First-principles data

Si: the Si(001) surface with 1 Ge, 4 O and 1 H added, and 1 Si removed, structure b8ce52 by PBEsol => energy from the start -5.08 eV